* Zr3Ir on amorphous Al2O3: r2SCAN with HSE06 band edges (remark: a learned potential made the glass; doubtful) hole barrier height 4.768 eV
* interface between RuZr and amorphous HfO2: r2SCAN with HSE06 band edges (remark: a learned potential made the glass; doubtful) hole barrier height 4.21 eV
* interface between largely disordered Hf3Os and amorphous HfO2, with 2 interfacial O atoms per nm²: r2SCAN with HSE06 band edges (remark: a learned potential made the glass; doubtful) hole barrier height 4.399 eV
* amorphous Ga0.6Ti0.4O1.03N0.44 on GaN: r2SCAN with hybrid band edges (remark: a learned potential made the glass) VBO (GaN relative to Ga0.6Ti0.4O1.03N0.44) -0.015 eV
* interface between PbSc and amorphous HfSiO4: r2SCAN with HSE06 band edges (remark: a learned potential made the glass; doubtful) hole barrier height 4.984 eV
* interface between crystalline Zr3TiN4 and amorphous ZrO2, with 7 interfacial O atoms per nm²: r2SCAN with HSE06 band edges (remark: a learned potential made the glass; doubtful) hole barrier height 3.451 eV
* interface between crystalline V3MoC4 and amorphous Al2O3, with 4.5 interfacial O atoms per nm²: r2SCAN with HSE06 band edges (remark: a learned potential made the glass; doubtful) hole barrier height 3.962 eV
* interface between Sc3Mo and amorphous Al2O3: r2SCAN with HSE06 band edges (remark: a learned potential made the glass; doubtful) hole barrier height 4.925 eV
* interface between Nb3Ag and amorphous HfO2: r2SCAN with HSE06 band edges (remark: a learned potential made the glass; doubtful) hole barrier height 4.095 eV
* Re3Ta on amorphous Al2O3: r2SCAN with HSE06 band edges (remark: a learned potential made the glass; doubtful) hole barrier height 4.177 eV
* interface between amorphous Si0.7Sc0.3O1.85 and 4H-SiC: r2SCAN with hybrid band edges (remark: a learned potential made the glass) VBO (4H-SiC relative to Si0.7Sc0.3O1.85) 2.764 eV
* interface between Mn3Pt and amorphous Al2O3: r2SCAN with HSE06 band edges (remark: a learned potential made the glass; doubtful) hole barrier height 3.924 eV
* interface between Al3W and amorphous HfSiO4: r2SCAN with HSE06 band edges (remark: a learned potential made the glass; doubtful) hole barrier height 4.905 eV
* interface between crystalline HfAlN2 and amorphous HfO2, with 4.5 interfacial O atoms per nm²: r2SCAN with HSE06 band edges (remark: a learned potential made the glass; doubtful) hole barrier height 4.379 eV
* interface between amorphous Si0.9Sc0.1O1.95 and 4H-SiC: r2SCAN with hybrid band edges (remark: a learned potential made the glass) VBO (4H-SiC relative to Si0.9Sc0.1O1.95) 3.017 eV
* interface between largely disordered Ba3Cu and amorphous ZrO2: r2SCAN with HSE06 band edges (remark: a learned potential made the glass; doubtful) hole barrier height 4.405 eV
* largely disordered NbTl on amorphous Al2O3: r2SCAN with HSE06 band edges (remark: a learned potential made the glass; doubtful) hole barrier height 4.663 eV
* interface between amorphous Sr0.9Y0.1O1.05 and 4H-SiC: r2SCAN with hybrid band edges (remark: a learned potential made the glass) VBO (4H-SiC relative to Sr0.9Y0.1O1.05) 2.127 eV
* crystalline Mo3Tc on amorphous ZrO2 with 2 O/nm² between them: r2SCAN with HSE06 band edges (remark: a learned potential made the glass; doubtful) hole barrier height 3.749 eV
* interface between crystalline Ti3NbN4 and amorphous HfO2: r2SCAN with HSE06 band edges (remark: a learned potential made the glass; doubtful) hole barrier height 4.352 eV
* hexagonal WN(10-10) on a monoclinic BiS2(10-1) substrate: r2SCAN+rVV10 with HSE06 band edges (remark: this method failed a lab check: a barrier's change between two metals on one substrate) hole barrier height 1.26 eV
* interface between Au3Zr and amorphous Al2O3: r2SCAN with HSE06 band edges (remark: a learned potential made the glass; doubtful) hole barrier height 4.035 eV
* interface between CaCo and amorphous SiO2: r2SCAN with HSE06 band edges (remark: a learned potential made the glass; doubtful) hole barrier height 6.315 eV
* Hf3Al on amorphous ZrO2: r2SCAN with HSE06 band edges (remark: a learned potential made the glass; doubtful) hole barrier height 4.202 eV
* interface between Ca3Zr and amorphous Al2O3: r2SCAN with HSE06 band edges (remark: a learned potential made the glass; doubtful) hole barrier height 4.95 eV
* interface between largely disordered CaMg and amorphous HfO2, with 4.5 interfacial O atoms per nm²: r2SCAN with HSE06 band edges (remark: a learned potential made the glass; doubtful) hole barrier height 4.658 eV
* interface between amorphous Pr0.6La0.4O1.09N0.27 and 4H-SiC: r2SCAN with hybrid band edges (remark: a learned potential made the glass; 4f levels left out) VBO (4H-SiC relative to Pr0.6La0.4O1.09N0.27) 0.513 eV
* interface between amorphous Ge0.9Be0.1O1.9 and 4H-SiC: r2SCAN with hybrid band edges (remark: a learned potential made the glass) VBO (4H-SiC relative to Ge0.9Be0.1O1.9) 3.519 eV
* crystalline Mo3AlC4 on amorphous ZrO2 with 2 O/nm² between them: r2SCAN with HSE06 band edges (remark: a learned potential made the glass; doubtful) hole barrier height 4.031 eV
* interface between crystalline Ru3Pt and amorphous Al2O3, with 4.5 interfacial O atoms per nm²: r2SCAN with HSE06 band edges (remark: a learned potential made the glass; doubtful) hole barrier height 2.737 eV
* interface between crystalline Tc3Ni and amorphous Al2O3, with 7 interfacial O atoms per nm²: r2SCAN with HSE06 band edges (remark: a learned potential made the glass; doubtful) hole barrier height 3.001 eV
* interface between Ni3In and amorphous ZrO2: r2SCAN with HSE06 band edges (remark: a learned potential made the glass; doubtful) hole barrier height 3.85 eV